{"compound": "Si2H6 on the hydroxylated (-111) facet of monoclinic-phase HfO2 bearing both terminal (2.3 nm⁻²) and bridging (2.3 nm⁻²) OH", "system": "intact molecule, surface coverage 0.76 nm^-2", "method": "r2SCAN+rVV10", "shortest bond from adsorbate H to surface Hf [Å]": 2.07, "shortest bond from adsorbate Si to surface O [Å]": 1.72, "largest change in Si-H bond length on adsorption [Å]": 0.238, "largest change in Si-Si bond length on adsorption [Å]": 0.000}
{"compound": "cyclo[CH(CH3)CH2CH2CH2CH2] adsorbed on Hf/N-terminated HfN(100)", "method": "rev-vdW-DF2", "remark": "the program warned about an electronic state", "shortest bond from adsorbate H to surface Hf [Å]": 2.32, "longest C-C bond length within the adsorbate [Å]": 1.55}